compound, case, method, result
gaseous SO2F⁻, "singlet, anion of: fluorodioxosulfur", ωB97X-D3(BJ), central atom–ligand distance d(S–O) 1.465 Å; r(S-F) 1.739 Å; F–S–O interatomic angle 100 °; O–S–O angle 113 °
gaseous SO2Cl, name: chlorodioxosulfur, ωB97X-D3(BJ), central atom–ligand distance d(S–O) 1.434 Å; r(S-Cl) 2.063 Å; Cl–S–O interatomic angle 108 °; O–S–O angle 122 °